Simulation summary

When an O atom (of a hydroxyl; neighbours Ga at 1.84 Å (which has 4 O), Zn at 2.15 Å (4 O), In at 2.64 Å (5 O); H at 0.994 Å; 0.99 Å from the defect) at interstitial H (charge -1; as a hydroxyl; nearest metals Ga at 2.3 Å, Zn at 2.6 Å, Ga at 2.7 Å, Zn at 2.9 Å and Zn at 3.3 Å) in non-crystalline In–Ga–Zn oxide with [In]:[Ga]:[Zn] = 1:3:2 is calculated with DFT (r2SCAN) (remark: such values missed their lab check; a learned potential made the glass; metals trap two of the electrons, and in HSE06 such forms are almost never as stable as charge +1), the ¹⁷O quadrupole coupling C_Q (eQV_zz/h) is 6.73 MHz and the asymmetry parameter of the nuclear quadrupole interaction is 0.61.

When an O atom (bonded to 3 In and 1 Zn at 2.00 to 2.32 Å) in non-crystalline In–Ga–Zn oxide with [In]:[Ga]:[Zn] = 4:1:1 (pristine, quenched model 4) is calculated with LAK on r2SCAN geometries (remark: such values missed their lab check; a learned potential made the glass), the ¹⁷O quadrupole coupling C_Q (eQV_zz/h) is -2.54 MHz.

When an O atom (bonded to 3 In; 2.97 Å from the defect) at an O vacancy (charge +2; the missing O was bonded to 2 In and 2 Zn; nearest metals Zn at 1.8 Å, Zn at 2.1 Å, In at 2.3 Å, In at 2.7 Å and Ga at 3.3 Å) in non-crystalline In–Ga–Zn oxide with [In]:[Ga]:[Zn] = 2:1:1 is calculated with HSE06 on r2SCAN geometries (remark: such values missed their lab check; a learned potential made the glass; includes a lasting rearrangement of the glass), the ¹⁷O quadrupole coupling C_Q (eQV_zz/h) is 5.03 MHz.

When an O atom (bonded to 2 In and 2 Zn; to 1 In and 3 Zn without the defect; 1.76 Å from the defect) at an O vacancy (charge +2; the missing O was bonded to 2 In and 2 Zn; nearest metals In at 2.0 Å, Zn at 2.3 Å, Zn at 2.3 Å, In at 3.0 Å and Zn at 3.4 Å) in non-crystalline In–Ga–Zn oxide with [In]:[Ga]:[Zn] = 3:1:1 is calculated with LAK on r2SCAN geometries (remark: such values missed their lab check; a learned potential made the glass; includes a lasting rearrangement of the glass), the ¹⁷O quadrupole coupling C_Q (eQV_zz/h) is -0.57 MHz.

We ran LAK on r2SCAN geometries on an O atom (bonded to 3 In and 1 Zn; 2.65 Å from the defect) at an O vacancy (charge +2; the missing O was bonded to 2 In and 2 Zn; nearest metals Zn at 2.3 Å, Zn at 3.1 Å, In at 3.1 Å and In at 3.2 Å) in low-density a-InGaZnO₄ model with ρ = 5.24 g·cm⁻³ (remark: such values missed their lab check; a learned potential made the glass; the sign means little, as η is near 1) and found that its ¹⁷O quadrupole coupling C_Q (eQV_zz/h) is 1.85 MHz.

We ran DFT (r2SCAN) on an O atom (bonded to 3 In; 2.46 Å from the defect) at interstitial H (charge -1; as a hydroxyl; nearest metals In at 2.6 Å, In at 2.7 Å, In at 2.7 Å, In at 3.2 Å and In at 3.2 Å) in In₂O₃ in the amorphous state (remark: such values missed their lab check; a learned potential made the glass; it may ionize in a larger cell; metals trap two of the electrons, and in HSE06 such forms are almost never as stable as charge +1; includes a lasting rearrangement of the glass) and found that its ¹⁷O quadrupole coupling C_Q (eQV_zz/h) is 2.71 MHz and its asymmetry parameter of the nuclear quadrupole interaction is 0.47.

We ran DFT (r2SCAN) on an O atom (bonded to 1 In and 2 Ga; 3.36 Å from the defect) at interstitial H (charge +1; as a hydroxyl; nearest metals Ga at 2.3 Å, Ga at 2.4 Å, Ga at 2.5 Å, In at 3.1 Å and In at 3.2 Å) in amorphous In-Ga oxide (In:Ga = 1:5) (remark: such values missed their lab check; a learned potential made the glass) and found that its ¹⁷O quadrupole coupling C_Q (eQV_zz/h) is 5.31 MHz and its asymmetry parameter of the nuclear quadrupole interaction is 0.59.

We ran r2SCAN with semicore states on an O atom (bonded to 1 In and 2 Ga at 1.81 to 2.18 Å) in non-crystalline In–Ga–Zn oxide with [In]:[Ga]:[Zn] = 2:2:1 (pristine, quenched model 1) (remark: such values missed their lab check; a learned potential made the glass) and found that its ¹⁷O quadrupole coupling C_Q (eQV_zz/h) is 6.12 MHz.

When an O atom (bonded to 3 In and 1 Ga; 2.75 Å from the defect) at an O vacancy holding one H (charge -1; as H on metal; the missing O was bonded to 1 In and 2 Ga; nearest metals Ga at 1.8 Å, In at 2.0 Å, Ga at 2.7 Å, Ga at 3.0 Å and Ga at 3.5 Å) in amorphous In-Ga-O with In:Ga = 3:1 is calculated with DFT (r2SCAN) (remark: such values missed their lab check; a learned potential made the glass; it may ionize in a larger cell; metals trap two of the electrons, and in HSE06 such forms are almost never as stable as charge +1), the ¹⁷O quadrupole coupling C_Q (eQV_zz/h) is 3.35 MHz and the asymmetry parameter of the nuclear quadrupole interaction is 0.53.

When an O atom (bonded to 3 In and 1 Zn; 3.32 Å from the defect) at an O vacancy holding one H (charge -1; as H on metal; the missing O was bonded to 2 In, 1 Ga and 1 Zn; nearest metals In at 1.8 Å, In at 1.9 Å, In at 2.7 Å, In at 3.3 Å and Ga at 3.6 Å) in non-crystalline In–Ga–Zn oxide with [In]:[Ga]:[Zn] = 5:1:3 is calculated with LAK on r2SCAN geometries (remark: such values missed their lab check; a learned potential made the glass; it may ionize in a larger cell; metals trap two of the electrons, and in HSE06 such forms are almost never as stable as charge +1), the ¹⁷O quadrupole coupling C_Q (eQV_zz/h) is -1.78 MHz.

When an O atom (bonded to 1 In, 1 Ga and 1 Zn; 2.73 Å from the defect) at interstitial H (charge +1; as a hydroxyl; nearest metals Zn at 2.2 Å, Zn at 2.5 Å, In at 2.6 Å, In at 2.8 Å and In at 2.8 Å) in non-crystalline In–Ga–Zn oxide with [In]:[Ga]:[Zn] = 1:1:2 is calculated with LAK on r2SCAN geometries (remark: such values missed their lab check; a learned potential made the glass), the ¹⁷O quadrupole coupling C_Q (eQV_zz/h) is 3.99 MHz.

We ran HSE06 on r2SCAN geometries on an O atom (bonded to 2 Ga and 1 Zn; 3.29 Å from the defect) at interstitial H (charge -1; as a hydroxyl; nearest metals Ga at 2.4 Å, Zn at 2.6 Å, In at 2.8 Å, In at 2.9 Å and Ga at 3.2 Å) in non-crystalline In–Ga–Zn oxide with [In]:[Ga]:[Zn] = 1:4:1 (remark: such values missed their lab check; a learned potential made the glass; metals trap two of the electrons, and in HSE06 such forms are almost never as stable as charge +1) and found that its ¹⁷O quadrupole coupling C_Q (eQV_zz/h) is 4.87 MHz.

When an O atom (bonded to 1 In and 3 Zn; 2.62 Å from the defect) at an O vacancy holding two H (charge 0; as two H on metals; the missing O was bonded to 2 In and 1 Ga; nearest metals Ga at 1.8 Å, In at 2.1 Å, Zn at 3.0 Å, In at 3.2 Å and Zn at 3.4 Å) in amorphous In-Ga-Zn oxide (In:Ga:Zn = 5:1:6) is calculated with HSE06 on r2SCAN geometries (remark: such values missed their lab check; a learned potential made the glass; includes a lasting rearrangement of the glass), the ¹⁷O quadrupole coupling C_Q (eQV_zz/h) is -3.37 MHz.

When an O atom (bonded to 1 Ga and 2 Zn; 3.47 Å from the defect) at an O vacancy (charge 0; the missing O was bonded to 2 Ga and 2 Zn; nearest metals Ga at 1.4 Å, Ga at 1.6 Å, Zn at 2.3 Å, Zn at 2.8 Å and Zn at 2.9 Å) in amorphous Ga-Zn oxide (Ga:Zn = 1:1) is calculated with LAK on r2SCAN geometries (remark: such values missed their lab check; a learned potential made the glass), the ¹⁷O quadrupole coupling C_Q (eQV_zz/h) is -4.34 MHz.

When an O atom (bonded to 1 In and 3 Zn; 3.51 Å from the defect) at interstitial H (charge -1; as a hydroxyl; nearest metals In at 2.3 Å, In at 2.7 Å, Zn at 2.8 Å, In at 2.8 Å and Zn at 3.0 Å) in amorphous In-Zn-O with In:Zn = 1:1 is calculated with DFT (r2SCAN) (remark: such values missed their lab check; a learned potential made the glass; it may ionize in a larger cell; metals trap two of the electrons, and in HSE06 such forms are almost never as stable as charge +1; includes a lasting rearrangement of the glass), the ¹⁷O quadrupole coupling C_Q (eQV_zz/h) is 1.76 MHz and the asymmetry parameter of the nuclear quadrupole interaction is 0.76.

When an O atom (bonded to 1 In and 3 Zn; 3.45 Å from the defect) at interstitial H (charge -1; as H on metal; nearest metals Ga at 1.7 Å, Zn at 1.8 Å, Ga at 2.2 Å, Ga at 2.6 Å and In at 3.5 Å) in non-crystalline In–Ga–Zn oxide with [In]:[Ga]:[Zn] = 1:3:6 is calculated with HSE06 on r2SCAN geometries (remark: such values missed their lab check; a learned potential made the glass; usually not the lowest form at this charge), the ¹⁷O quadrupole coupling C_Q (eQV_zz/h) is 2.79 MHz.

When an O atom (bonded to 3 In and 1 Ga; 3.94 Å from the defect) at an O vacancy holding one H (charge -1; as H on metal; the missing O was bonded to 2 In and 1 Zn; nearest metals Zn at 1.8 Å, In at 2.1 Å, In at 2.3 Å, In at 3.3 Å and In at 3.4 Å) in non-crystalline In–Ga–Zn oxide with [In]:[Ga]:[Zn] = 2:1:3 is calculated with DFT (r2SCAN) (remark: such values missed their lab check; a learned potential made the glass; metals trap two of the electrons, and in HSE06 such forms are almost never as stable as charge +1; includes a lasting rearrangement of the glass), the ¹⁷O quadrupole coupling C_Q (eQV_zz/h) is 2.73 MHz and the asymmetry parameter of the nuclear quadrupole interaction is 0.56.

We ran LAK on r2SCAN geometries on an O atom (bonded to 3 In and 1 Ga; 3.79 Å from the defect) at interstitial H (charge -1; as a hydroxyl; nearest metals Ga at 2.3 Å, In at 2.4 Å, Zn at 2.7 Å, In at 2.7 Å and Zn at 2.8 Å) in amorphous In-Ga-Zn oxide (In:Ga:Zn = 2:1:2) (remark: such values missed their lab check; a learned potential made the glass; it may ionize in a larger cell; metals trap two of the electrons, and in HSE06 such forms are almost never as stable as charge +1) and found that its ¹⁷O quadrupole coupling C_Q (eQV_zz/h) is 2.28 MHz.

We ran HSE06 on r2SCAN geometries on an O atom (bonded to 3 In and 1 Zn at 2.10 to 2.19 Å) in non-crystalline In–Ga–Zn oxide with [In]:[Ga]:[Zn] = 3:1:2 (pristine, quenched model 3) (remark: such values missed their lab check; a learned potential made the glass) and found that its ¹⁷O quadrupole coupling C_Q (eQV_zz/h) is -1.24 MHz.

When an O atom (bonded to 3 In and 1 Zn; 3.70 Å from the defect) at an O vacancy holding one H (charge -1; as H on metal; the missing O was bonded to 1 In, 1 Ga and 1 Zn; nearest metals Zn at 1.8 Å, In at 1.8 Å, In at 2.8 Å, In at 2.9 Å and Ga at 3.1 Å) in non-crystalline In–Ga–Zn oxide with [In]:[Ga]:[Zn] = 4:2:3 is calculated with HSE06 on r2SCAN geometries (remark: such values missed their lab check; a learned potential made the glass; metals trap two of the electrons, and in HSE06 such forms are almost never as stable as charge +1), the ¹⁷O quadrupole coupling C_Q (eQV_zz/h) is 2.24 MHz.

We ran DFT (r2SCAN) on an O atom (bonded to 4 Zn at 1.93 to 2.02 Å) in amorphous In-Zn-O with In:Zn = 1:5 (pristine, quenched model 1) (remark: such values missed their lab check; a learned potential made the glass) and found that its ¹⁷O quadrupole coupling C_Q (eQV_zz/h) is 2.07 MHz and its asymmetry parameter of the nuclear quadrupole interaction is 0.54.

When an O atom (bonded to 4 Zn; 3.26 Å from the defect) at an O vacancy holding one H (charge +1; as H on metal; the missing O was bonded to 4 Zn; nearest metals Zn at 1.8 Å, Zn at 1.9 Å, Zn at 1.9 Å, Zn at 2.7 Å and Ga at 3.8 Å) in amorphous Ga-Zn-O with Ga:Zn = 1:5 is calculated with HSE06 on r2SCAN geometries (remark: such values missed their lab check; a learned potential made the glass), the ¹⁷O quadrupole coupling C_Q (eQV_zz/h) is 5.35 MHz.

When an O atom (bonded to 4 In; 3.99 Å from the defect) at interstitial H (charge -1; as a hydroxyl; nearest metals In at 2.5 Å, Ga at 2.5 Å, In at 2.6 Å, In at 2.6 Å and In at 2.9 Å) in amorphous In-Ga-O with In:Ga = 2:1 is calculated with LAK on r2SCAN geometries (remark: such values missed their lab check; a learned potential made the glass; it may ionize in a larger cell; metals trap two of the electrons, and in HSE06 such forms are almost never as stable as charge +1; includes a lasting rearrangement of the glass), the ¹⁷O quadrupole coupling C_Q (eQV_zz/h) is 1.40 MHz.

We ran LAK on r2SCAN geometries on an O atom (bonded to 1 In and 2 Ga; 3.35 Å from the defect) at interstitial H (charge +1; as a hydroxyl; nearest metals In at 2.7 Å, In at 2.7 Å, In at 2.7 Å, Ga at 3.0 Å and In at 3.3 Å) in amorphous In-Ga-O with In:Ga = 1:1 (remark: such values missed their lab check; a learned potential made the glass) and found that its ¹⁷O quadrupole coupling C_Q (eQV_zz/h) is 4.43 MHz.